Computed values

When an O atom (bonded to 2 In and 1 Ga; to 3 In and 1 Ga without the defect; 3.33 Å from the defect) at an O vacancy holding one H (charge -1; as H on metal; the missing O was bonded to 3 In and 1 Ga; nearest metals Ga at 1.9 Å, In at 2.6 Å, In at 2.7 Å, In at 3.1 Å and Ga at 3.2 Å) in amorphous InGaZnO4 of low density (5.53 g/cm³) is calculated with LAK on r²SCAN geometries (remark: such values missed their lab check; a learned potential made the glass; metals trap two of the electrons, and in HSE06 such forms are almost never as stable as charge +1; includes a lasting rearrangement of the glass), the nuclear quadrupole coupling constant C_Q of ¹⁷O is 4.83 MHz.